Calculated properties

## a-SiO₂ functionalized with OH at 4.1 groups/nm², O atom (in a molecule with no bond to the surface; bonded to H and C; donating an H bond to O) of intact adsorbed CF3COOH, 0.69 nm⁻² coverage
r2SCAN+rVV10 results
remark: one small patch, and a learned potential made the glass; the surface is metastable, as it has a lower form
O-H bond distance: 1.00 Å
O-C bond distance: 1.31 Å
H···A contact length of the donated hydrogen bond (A = O): 1.70 Å
height h above the top non-H atom of the adsorbate-free slab: -0.8 Å

## OH-terminated m-HfO₂(1̄11) (terminal OH: 2.3 nm⁻², bridging OH: 2.3 nm⁻²), surface O atom (bonded to H and 2 Hf, and to Hf of the adsorbate; donating an H bond to O; 0.5 Å below the adsorbate-free surface's top heavy atom) beside intact adsorbed Hf(MeCp)2Me(OMe), 0.76 nm⁻² coverage
r2SCAN+rVV10 results
O-H bond distance: 1.00 Å
O-Hf bond length (min): 2.20 Å
longest O–Hf bond length: 2.24 Å
d(O–Hf_ads): 2.62 Å
H···A contact length of the donated hydrogen bond (A = O): 1.66 Å

## hydroxylated α-Al2O3(0001), with 15.3 bridging OH per nm², surface O atom (bonded to H and 2 Al, and to Hf of the adsorbate; donating 2 H bonds to O; 0.1 Å above the adsorbate-free surface's top heavy atom; one of 2 alike) beside the adsorbed product of the step O-H* + Hf(NEtMe)4 → O-Hf(NEtMe)3* + HNEtMe, coverage 0.73 per nm²
r2SCAN+rVV10 results
remark: the product may have lower forms
O-H bond distance: 0.98 Å
O-Al bond length (min): 1.84 Å
longest O–Al bond length: 2.06 Å
d(O–Hf_ads): 2.36 Å
min. donated HB length (H···O): 2.02 Å